Crystal  Space group  Case  Functional  Bulk modulus [GPa]
LaMg2Pd  Cmcm  -  r2SCAN  56
Fe₆CoSi  R3̄m  -  r2SCAN  183
CaLaNiMoO₆  Pc  -  r²SCAN+U  162
Ti₃Se  Cmcm  -  r2SCAN  136
CaCo₁₂B₆  R3̄m  no spin  r2SCAN  230
La₂Mo₂O₇  Pnnm  -  r²SCAN+U  136
La₃Al₂O₇  I4/mmm  -  r2SCAN  189
Rb₂Ge₂Se₅  C2/c  -  r²SCAN+rVV10  15